Calculated properties

Within r2SCAN molecular dynamics, the Si recoil in silicon (Si) (No. 227) (bonded to 4 Si, 144-atom cell at 0 K, kicked about 3° off [-1-1-1], 69° from pointing at a bonded neighbour, on a line that passes 2.0 Å from the Si atom 4.0 Å ahead, one trajectory after a recoil of 10.9 eV) (remark: from the last frame, without relaxing) is found to have a final N_vac(Si) of 1, a number of displaced atoms remaining (interstitial, off-site or antisite) of 1, a like-atom replacement count of 0.00 and a final PKA displacement of 4.9 angstrom.